Simulation summary

According to DFT (PBEsol), Ti2MoN3 (space group P-3m1, no. 164) has a density of states within about 0.2 eV of the Fermi energy of 0.504 states/eV per atom.
According to SevenNet-l3i5+D3(BJ) (machine-learned potential), ordered AlP0.5Sb0.5 (space group R3m, no. 160) (at a pressure of 4 GPa) has a volume of 23 Å³/atom.
At the AM05 level, Fe13Pt3 (space group P4/mmm, no. 123) (remark: doubtful: it includes the strain energy of another functional's geometry) shows a ΔH_f of 0.0 eV/atom.
At the DFT-LDA level, Pb2NiN2 (space group I4/mmm, no. 139) shows a theoretical energy gap of 0.0 eV.